DFT results

We ran r2SCAN meta-GGA on mercury substituting for antimony in a sheet of ScSbSeTe<sub>2</sub> (1 in 7) and found that its a-axis lattice constant is 4.113 angstrom, its thickness between the outermost atoms is 7.170 angstrom, its average of the 3 shortest interatomic distances from the doping site is 2.631 angstrom and its relative change in area per atom is -1.598 %.
When mercury substituting for copper (site 2 of 2) in mohite (SnCu<sub>2</sub>S<sub>3</sub>) (8.33% Hg) is calculated with DFT (PBE), the a-axis lattice constant is 6.767 angstrom, the lattice parameter b is 11.70 angstrom, the c lattice constant is 6.827 angstrom, the average of the 4 shortest interatomic distances from the doping site is 2.592 angstrom and the change in average atomic volume is 2.979 %.
When Bi<sub>3</sub>SbTe<sub>6</sub> (Cm, no. 8) is calculated with PBE+D3(BJ), the a-axis lattice constant is 7.550 angstrom, the lattice parameter b is 4.359 angstrom and the c lattice constant is 20.30 angstrom.
We ran DFT (PBEsol) on nitrogen substituting for oxygen (next to 2 Ti) in macedonite (TiPbO<sub>3</sub>) (1 in 18) and found that its a-axis lattice constant is 3.881 angstrom, its average of the 2 shortest interatomic distances from the doping site is 1.999 angstrom and its change in average atomic volume is -0.092 %.
When Al<sub>2</sub>Y<sub>2</sub>GeSi (Amm2, no. 38) is calculated with DFT (PBEsol), the a-axis lattice constant is 5.692 angstrom, the lattice parameter b is 4.008 angstrom, the c lattice constant is 10.26 angstrom, the volumetric mass density is 4.719 g/cm³, the average distance from each atom to its closest neighbor is 2.742 angstrom and the shortest nearest-neighbor distance is 2.651 angstrom.
When selenium substituting for antimony (next to 1 Ge and 3 Sn) in ordered Sn<sub>0.5</sub>Ge<sub>0.5</sub>Sb (R3m, no. 160) (6.25% Se) is calculated with DFT (PBEsol), the a-axis lattice constant is 4.846 angstrom, the c lattice constant is 18.35 angstrom, the average of the 4 shortest interatomic distances from the doping site is 2.744 angstrom and the change in average atomic volume is -0.687 %.
When MgSiN<sub>2</sub> (P3m1, no. 156) is calculated with DFT (PBE), the a-axis lattice constant is 3.108 angstrom, the c lattice constant is 5.299 angstrom, the volumetric mass density is 3.011 g/cm³, the average distance from each atom to its closest neighbor is 1.793 angstrom and the shortest nearest-neighbor distance is 1.646 angstrom. As measured, MgSiN2 (Pna21) has a density of 3140 kg/m³ (ceramic, 300 K).
We ran r2SCAN meta-GGA on phosphorus substituting for tellurium in rock-salt PbTe (Fm-3m, no. 225) (1 in 16) and found that its a-axis lattice constant is 6.501 angstrom, its average of the 6 shortest interatomic distances from the doping site is 3.016 angstrom and its change in average atomic volume is -1.575 %.
When PbGeBr<sub>2</sub>I<sub>2</sub> (P2/m, no. 10) is calculated with rVV10, the a-axis lattice constant is 6.620 angstrom, the lattice parameter b is 4.316 angstrom, the c lattice constant is 7.562 angstrom, the volumetric mass density is 5.330 g/cm³, the average distance from each atom to its closest neighbor is 2.987 angstrom and the ∠(a, c) of the conventional cell is 90.77 deg.
When cubic BaTiO3 (Pm-3m) is calculated with DFT (PBE), the a-axis lattice constant is 4.033 angstrom, the volumetric mass density is 5.902 g/cm³, the average distance from each atom to its closest neighbor is 2.184 angstrom and the average distance between Ti and its 6 nearest neighbours is 2.017 angstrom. Experimentally, it has a = 4 Å (cubic perovskite) and a density of 6 g/cm³ (cubic perovskite, approximate).
We ran DFT-LDA on indium substituting for germanium in HfGeO<sub>4</sub> (Cmmm, no. 65) (1 in 4) and found that its a-axis lattice constant is 6.565 angstrom, its lattice parameter b is 6.608 angstrom, its c lattice constant is 3.079 angstrom, its average of the 6 shortest interatomic distances from the doping site is 2.140 angstrom and its change in average atomic volume is 4.096 %.
We ran DFT (PBEsol) on Ga<sub>2</sub>InSc<sub>2</sub>N<sub>5</sub> (C2/m, no. 12) and found that its a-axis lattice constant is 5.422 angstrom, its lattice parameter b is 3.132 angstrom, its c lattice constant is 12.79 angstrom, its volumetric mass density is 6.397 g/cm³, its average distance from each atom to its closest neighbor is 2.186 angstrom and its average distance between Ga and its 6 nearest neighbours is 2.155 angstrom.
When bismuth substituting for tellurium (next to 6 Ge) in Ge<sub>2</sub>As<sub>2</sub>Te<sub>5</sub> (P-3m1, no. 164) (20% Bi) is calculated with rev-vdW-DF2, the a-axis lattice constant is 4.112 angstrom, the average of the 6 shortest interatomic distances from the doping site is 2.979 angstrom and the change in average atomic volume is -1.440 %.
We ran DFT (PBEsol) on PtPd2Ni3Si3 (Amm2) and found that its a-axis lattice constant is 3.482 angstrom, its lattice parameter b is 10.49 angstrom, its c lattice constant is 6.092 angstrom, its volumetric mass density is 9.978 g/cm³, its average distance from each atom to its closest neighbor is 2.345 angstrom and its shortest nearest-neighbor distance is 2.297 angstrom.
We ran DFT (PBE) on LuYO<sub>3</sub> (P-3m1, no. 164) and found that its a-axis lattice constant is 3.618 angstrom, its c lattice constant is 11.65 angstrom, its volumetric mass density is 7.840 g/cm³, its average distance from each atom to its closest neighbor is 2.249 angstrom and its shortest nearest-neighbor distance is 2.165 angstrom.
When ordered In<sub>0.6</sub>Ga<sub>0.4</sub>As (Cm, no. 8) is calculated with r2SCAN meta-GGA, the a-axis lattice constant is 7.270 angstrom, the lattice parameter b is 4.197 angstrom, the c lattice constant is 17.35 angstrom, the volumetric mass density is 5.440 g/cm³, the average distance from each atom to its closest neighbor is 2.529 angstrom and the ∠(a, c) of the conventional cell is 98.03 deg.
When ZnMg<sub>5</sub>O<sub>6</sub> (C2/m, no. 12) is calculated with DFT (PBEsol), the a-axis lattice constant is 13.00 angstrom, the lattice parameter b is 2.987 angstrom, the c lattice constant is 5.967 angstrom and the ∠(a, c) of the conventional cell is 103.3 deg.
When Mg<sub>2</sub>PbBr<sub>6</sub> (Cm, no. 8) is calculated with PBE+D3(BJ), the a-axis lattice constant is 6.850 angstrom, the lattice parameter b is 3.957 angstrom, the c lattice constant is 19.39 angstrom, the volumetric mass density is 4.678 g/cm³, the average distance from each atom to its closest neighbor is 2.806 angstrom and the average distance between Br and its 3 nearest neighbours is 2.807 angstrom.
We ran DFT (PBEsol) on CdAg<sub>3</sub> (Pnnm, no. 58) and found that its a-axis lattice constant is 4.977 angstrom, its lattice parameter b is 9.460 angstrom, its c lattice constant is 2.941 angstrom, its volumetric mass density is 10.46 g/cm³, its average distance from each atom to its closest neighbor is 2.889 angstrom and its shortest nearest-neighbor distance is 2.888 angstrom.
We ran DFT (PBEsol) on hafnium substituting for yttrium in LuYF<sub>6</sub> (P2/m, no. 10) (1 in 4) (remark: doubtful) and found that its a-axis lattice constant is 4.243 angstrom, its lattice parameter b is 3.844 angstrom and its average of the 8 shortest interatomic distances from the doping site is 2.188 angstrom.
We ran r2SCAN meta-GGA on delta-Al<sub>3</sub>Pd<sub>2</sub> (P-3m1, no. 164) and found that its a-axis lattice constant is 4.204 angstrom and its c lattice constant is 5.190 angstrom. As measured, it has a = 4.216, c = 5.166 Å (hexagonal, X-ray diffraction).
We ran DFT (PBEsol) on C substituting for P in TlGaPAs (Pmm2) (under -0.75% of biaxial strain in the (001) plane ({001} on the underlying tetragonal axes), 25% C) and found that its a-axis lattice constant is 4.050 angstrom, its lattice parameter b is 4.092 angstrom, its c lattice constant is 5.722 angstrom, its average of the 4 shortest interatomic distances from the doping site is 2.174 angstrom and its change in average atomic volume is -3.496 %.
When Cu<sub>6</sub>Sr<sub>2</sub>P<sub>5</sub> (Fmmm, no. 69) is calculated with r2SCAN meta-GGA, the a-axis lattice constant is 5.784 angstrom, the lattice parameter b is 5.787 angstrom and the c lattice constant is 24.54 angstrom.
We ran DFT (PBEsol) on Ni<sub>3</sub>PtFe<sub>2</sub> (P4/mmm, no. 123) and found that its a-axis lattice constant is 2.564 angstrom, its c lattice constant is 10.57 angstrom, its volumetric mass density is 11.53 g/cm³, its average distance from each atom to its closest neighbor is 2.493 angstrom and its shortest nearest-neighbor distance is 2.478 angstrom.
We ran DFT (PBEsol) on silicon substituting for antimony in AuSb<sub>2</sub> (Pa-3, no. 205) (1 in 16) and found that its a-axis lattice constant is 6.626 angstrom, its average of the 4 shortest interatomic distances from the doping site is 2.584 angstrom and its change in average atomic volume is -2.061 %.
We ran DFT (PBE) on Si-XII and found that its a-axis lattice constant is 9.459 angstrom, its c lattice constant is 5.664 angstrom, its volumetric mass density is 2.550 g/cm³, its average distance from each atom to its closest neighbor is 2.368 angstrom and its minimum interatomic distance excluding H atoms is 2.363 angstrom. When Si (phase not stated) is measured, the density is 2.33 g/cm³ (77 K).
We ran DFT (PBE) on lithium substituting for zinc (site 2 of 4) in Zn<sub>2</sub>MgO<sub>3</sub> (Cm, no. 8) (1 in 12) and found that its a-axis lattice constant is 11.89 angstrom, its lattice parameter b is 3.274 angstrom, its c lattice constant is 7.737 angstrom, its average of the 4 shortest interatomic distances from the doping site is 2.007 angstrom and its change in average atomic volume is -0.791 %.
When germanium substituting for arsenic (5-fold site) in Ir<sub>2</sub>LaAs<sub>2</sub> (Cmme, no. 67) (1 in 12) is calculated with DFT (PBE), the a-axis lattice constant is 6.134 angstrom, the lattice parameter b is 6.143 angstrom, the c lattice constant is 10.09 angstrom, the average of the 5 shortest interatomic distances from the doping site is 2.561 angstrom and the change in average atomic volume is 0.070 %.
When nitrogen substituting for oxygen (site 2 of 2) in AlGa<sub>2</sub>ScO<sub>6</sub> (R3, no. 146) (16.7% N) is calculated with DFT (PBEsol), the a-axis lattice constant is 5.087 angstrom, the c lattice constant is 13.50 angstrom, the average of the 4 shortest interatomic distances from the doping site is 2.039 angstrom and the change in average atomic volume is 2.399 %.
When lead substituting for antimony in half-Heusler CoTiSb (1 in 8) is calculated with DFT (PBEsol), the a-axis lattice constant is 5.835 angstrom, the average of the 4 shortest interatomic distances from the doping site is 2.583 angstrom and the change in average atomic volume is 0.941 %.
We ran r2SCAN meta-GGA on oxygen substituting for nitrogen (site 1 of 4) in Ti<sub>3</sub>Hf<sub>4</sub>N<sub>7</sub> (R-3m, no. 166) (14.3% O) and found that its a-axis lattice constant is 3.123 angstrom, its c lattice constant is 53.55 angstrom, its average of the 6 shortest interatomic distances from the doping site is 2.271 angstrom and its change in average atomic volume is 0.271 %.
We ran PBE+D3(BJ) on vanadium substituting for molybdenum in MoTaS<sub>4</sub> (P-6m2, no. 187) (under -1.2% of biaxial strain in the (0001) plane, 1 in 4) and found that its a-axis lattice constant is 3.188 angstrom, its c lattice constant is 11.97 angstrom, its average of the 6 shortest interatomic distances from the doping site is 2.355 angstrom and its change in average atomic volume is -0.618 %.